We ran PET-OMAD-S (machine-learned potential) on Ta3Mg (P4/mmm) and found that its G_VRH is 53.25 GPa, its Hill-averaged Young's modulus is 138.3 GPa, its C11 is 170.9 GPa, its C12 is 116.3 GPa, its C13 is 88.73 GPa and its C33 is 128.0 GPa.

When n = 3 Ruddlesden–Popper Sr4Ti3O10 (-0.5% biaxial strain in the (001) plane) is calculated with LC-ωPBE+SOC, the calculated smallest direct gap is 8.860 eV.

We ran r2SCANh on CsHSe (R3m) and found that its calculated bandgap energy is 3.79 eV.

When Cu2ZnSnSe4 (I-4) is measured, the band gap is 1.0 eV (direct). When kesterite-type Cu2ZnSnSe4 is calculated with r2SCAN (remark: doubtful: the gap is so narrow that the bands may be crossed or inverted), the calculated bandgap energy is 0.07 eV.